DFT results

Sn4CGe3 (P3m1) / DFT (PBEsol) / density of states within about 0.2 eV of the Fermi energy: 0.266 states/eV per atom
Pt2AgAu5 (I4/mmm), -3% uniaxial strain along [110], other dimensions held / DFT (PBEsol) / theoretical band gap: 0.00 eV
LiYS2 (I41/amd), +1.6% biaxial strain in the (001) plane, other dimensions held / DFT (r2SCAN) / average nearest-neighbour interatomic distance: 2.732 Å / d_min(Li–first shell): 2.759 Å / maximum first-shell bond length around lithium: 2.870 Å
LiCu3TiSe4 (P-43m) / r2SCAN+SOC / effective mass of electrons: 1.47 m₀